DFT results

At the r2SCAN+U level, Sr2MnGe2O7 [P-421m] shows a compressive thermal stress along a per unit temperature rise in a fixed cell at 300 K of 2.8 MPa/K, a b-axis thermal pressure coefficient at 300 K of 2.8 MPa/K and a thermal pressure coefficient along the c axis at 300 K of 3.2 MPa/K.

According to DFT (r2SCAN), LaGeSbO6 [P312] (at T = 600 K) has an ω at 50% κ_ph accumulation of 74 cm^-1 and an ω at 90% κ_ph accumulation of 290 cm^-1.

According to r2SCAN+rVV10, SiAsS [P-1] has a ΔH_f of -0.36 eV per atom.

At the r2SCAN + SOC level, free holes in scheelite-type ThGeO4 shows a S (300 K, doping 1e+18 cm⁻³) of 762 μV K⁻¹, a S (300 K, doping 1e+19 cm⁻³) of 564 μV K⁻¹, a S (300 K, doping 1e+20 cm⁻³) of 368 μV K⁻¹ and a S (300 K, doping 1e+21 cm⁻³) of 182 μV K⁻¹.